Computed values

Within r2SCAN, (Mg, W) co-doped monoclinic Hf0.5Zr0.5O2 (P21/c) with 3.12% Mg and 3.12% W on the cation sites (fully relaxed Hf15Zr15MgWO64 supercell, one special quasi-random structure) (remark: not checked against measurements) is found to have an energy relative to the polar Pca21 phase of -52.5 meV per formula unit.

Within rev-vdW-DF2, HI(ads) → H(ads) + I(ads) on Ru(0001) at 6.9 nm⁻² Cl precoverage (supercell area of 1.02 nm²) is found to have a I-H distance in the transition state (breaking bond) of 1.72 Å, a magnitude of the transition state's imaginary frequency (rigid slab) of 538 cm-1, a net Bader charge on the adsorbate in the transition state of 0.14 e and a zero-point correction to the forward barrier of -0.07 eV.

the acid hydrolysis of the Ge-O bond in GeH3-OH by aqueous H3O⁺ (3 extra explicit H2O, [etchant] = 1 M, associative pathway) was studied in PBE0-D3(BJ)/SMD//B3LYP-D4 (remark: this method missed its lab check; the change with temperature is unreliable), where its log10 of the Eyring rate per bond in s⁻¹ (80 °C, 1 mol/L of etchant) equals 6.8 and its log10 of the Eyring rate per bond in s⁻¹ (160 °C, 1 mol/L of etchant) equals 6.5.

Within RPBE//r²SCAN+rVV10, the etch step (*Si)Si(OH)3 + H(g) → *Si• + SiH(OH)3(g) (H• breaking the last Si-Si back bond) on H-Si(111) surface with each top Si atom singly terminated (cell area 1.15 nm²) (remark: r2SCAN+rVV10 missed its lab check on barriers; a lower path may exist; a state is metallic, and so sensitive to the k-mesh; semilocal DFT tends to lower or remove radicals' barriers) is found to have a transition-state energy (relative to the separated reactants) of 0.49 eV.

Within DD-r²SCAN, a Sn dopant on a Si site complexed with an Al dopant on a Si site in α-quartz silicon(IV) oxide (total magnetic moment 1 μB for q = 0 and 0 μB for q = -1) (remark: the pair isn't bound at some charges) is found to have a transition level above valence band (0/-1) of 3.28 eV and a transition level below conduction band (0/-1) of 7.30 eV.

Within LAK ΔSCF on r²SCAN geometries, an O atom (neighbours Zn at 1.98 Å (which has 5 O), In at 2.14 Å (6 O), In at 2.22 Å (4 O), In at 2.35 Å (6 O); 3.53 Å from the defect) at an O vacancy (charge 0; the missing O was bonded to 1 In, 1 Ga and 1 Zn; nearest metals In at 1.8 Å, Ga at 2.0 Å, Zn at 2.2 Å, In at 3.3 Å and In at 3.5 Å) in amorphous mixed oxide of indium, gallium and zinc in the atomic proportions 2:3:1 (remark: not checked against measurements; a learned potential made the glass; includes a lasting rearrangement of the glass) is found to have a core-level O 1s binding-energy shift (relative to its element's mean in the defect-free film) of -0.48 eV.

An ordered monolayer of the phosphonic acid C18H39O3P (R-PO(OH)2 → RPO3H* + ½ H2, R = octadecyl) on bare Pt(111) surface (molecular coverage 5 nm⁻², 1 per periodic cell) was studied in r²SCAN+rVV10 on rev-vdW-DF2 geometries (remark: not checked against measurements; includes a rearrangement of the surface), where its reaction energy per molecule (from the uncoated surface and the gas, negative if favourable) equals -2.48 eV.

MoP (P-6m2) (WC-type structure, in tension along [0001], other stresses relaxed) was studied in r2SCAN (remark: past the first instability in r2SCAN), where its transverse strain (along [2-1-10], at 32.5% tensile strain) equals -10.4 %, its transverse strain (along [2-1-10], at 35% tensile strain) equals -10.9 %, its transverse strain (along [2-1-10], at 37.5% tensile strain) equals -11.5 %, its transverse strain (along [2-1-10], at 40% tensile strain) equals -12.1 % and its transverse strain (along [2-1-10], at 42.5% tensile strain) equals -12.6 %.